First-principles data

Q: What does HSE06 give for an O vacancy in the near-interface region of crystalline monoclinic HfO₂(001) on amorphous SiO₂ (0.2 Å into the monoclinic HfO2 from interface 1, total charge +2, reaction: H in the O vacancy + H on a nearby anion → the vacancy + H2) (remark: one path at one site in one model; the bonds that change differ from those named; may include a change elsewhere in the stack; not checked against measurements)?
A: The ΔE_rxn is -1.66 eV.

Q: What does r2SCAN give for vacant O site near the junction of Al₂O₃ with the (001) surface of Si (0.2 Å into the amorphous Al2O3 from interface 1, the upper (001) face of Si against Al2O3, total charge +1, reaction: H in the O vacancy → the vacancy + H on a nearby anion) (remark: one path at one site in one model; not checked against measurements)?
A: The ΔE_rxn is 0.15 eV.

Q: What does r2SCAN give for a Si dangling bond (backed by three Si, a centre of the Pb family) near the interface of Si₄O₅N₂/Si(001) (0.9 Å into the Si from interface 1, total charge +1, reaction: among the atoms of Si-H + H in a bond of the channel, a step that breaks Si-H and Si-H and forms Si-Si and H-H) (remark: one path at one site in one model; the end is hardly a minimum; the end differs between HSE06 and r2SCAN; a lower spin state wasn't relaxed; the same calculation in HSE06 missed its lab check)?
A: The ΔE_rxn is 1.12 eV.

Task: estimate the HISS result for a Si dangling bond backed by two C and one N near the nitrided SiO2/4H-SiC(11-20) interface (0.6 Å into the 4H-SiC from interface 1, total charge 0, reaction: Si• + H2O → Si-OH + H) (remark: one path at one site in one model; an end point may not be fully relaxed; not checked against measurements).
Answer: ΔE_rxn 0.02 eV

Task: estimate the r2SCAN result for a regular Si-Si bond near the SiO₂/Si₀.₇₅Ge₀.₂₅(001) interface with Si₀.₇₅Ge₀.₂₅ strained to Si (1.6 Å into the Si0.75Ge0.25 from interface 1, total charge 0, reaction: among the atoms of Si-Si + H2O, a step that breaks Si-Si and O-H and forms Si-O, Si-H and Si-O) (remark: one path at one site in one model; not checked against measurements).
Answer: ΔE_rxn 0.27 eV

Q: What does HISS give for a regular Al-O bond near the interface of Al2O3 on Al0.25Ga0.75N(0001) (1.6 Å into the amorphous Al2O3 from interface 1, the Ga face, (0001), of Al0.25Ga0.75N against Al2O3, total charge 0, reaction: among the atoms of Al-O + H2O, a step that breaks Ga-O, O-Al, O-Al, Al-O and O-H and forms Ga-O, Al-O, O-H, O-Al, Al-O, Al-O and Al-O) (remark: one path at one site in one model; not checked against measurements)?
A: The ΔE_rxn is -0.59 eV.

Task: estimate the r2SCAN result for an O vacancy near the interface in HfO₂/SiO₂/Si(001) (2.6 Å into the amorphous SiO2 from interface 1, the upper (001) face of Si against SiO2, total charge 0, reaction: among the atoms of Si-Si + HF, a step that breaks F-H and forms Hf-O, O-Hf, Si-H and Si-F) (remark: one path at one site in one model; the reactants have a lower arrangement; not checked against measurements).
Answer: ΔE_rxn -3.74 eV

Task: estimate the HISS result for near-interface regular Al–O bond, a-Al₂O₃ on a-InGaZnO₄ (0.1 Å into the amorphous InGaZnO4 from interface 1, total charge 0, reaction: Al-O + H2 → Al-H + H-O) (remark: one path at one site in one model; the bonds that change differ from those named; not checked against measurements).
Answer: ΔE_rxn 1.72 eV